Computed values

Calculations on a solute H atom at the (111) pure twist boundary (Σ7 CSL) in fcc Cu (area per solute atom of 1.16 nm²) with RPBE (remark: the same calculation in r2SCAN missed its lab check) yield a solute binding energy at the most stable site relative to an interstitial site in bulk Cu, negative if bound of -0.11 eV. With r2SCAN+rVV10//rev-vdW-DF2, we obtain for the reaction WOF$_{4}$* + Si* -> WOF$_{3}$* + SiF* on silicon-terminated tetragonal WSi$_{2}$(112) precovered with 14.5 Si/nm² (1.24 nm² of surface per periodic cell) (remark: the same calculation in rev-vdW-DF2 missed its lab check on clean surfaces' barriers; an adsorbed state may be short-lived; the surface itself rearranges; the layer rearranges into a higher form than its reference, and a lower one may exist; the search may have missed a lower arrangement of the layer) an E$_{a}$ relative to separately adsorbed reactants of 1.10 eV. Calculations on an O atom (bonded to 2 Ga and 1 Zn; 2.64 Å from the defect) at an O vacancy (charge +2; the missing O was bonded to 3 Ga and 1 Zn; nearest metals Ga at 2.4 Å, Ga at 2.4 Å, Ga at 2.5 Å, Zn at 2.7 Å and Zn at 3.0 Å) in a-Ga-Zn-O (cation ratio Ga:Zn = 2:1) with HSE06 on r2SCAN geometries (remark: such values missed their lab check; a learned potential made the glass; includes a lasting rearrangement of the glass) yield a ¹⁷O quadrupolar coupling constant C_Q of 6.41 MHz. Calculations on Sn(NMe2)4 adsorbed on hydroxylated β-Ga2O3(010), with 5.8 terminal OH and 5.8 bridging OH per nm² (non-dissociative adsorption, θ = 0.73 nm⁻²) with r2SCAN+rVV10 yield a deformation energy of the surface of 1.08 eV, an adsorbate deformation energy of 1.00 eV, an interaction energy of the deformed adsorbate and surface of -3.70 eV and a change in nonlocal dispersion energy on adsorption of -0.96 eV.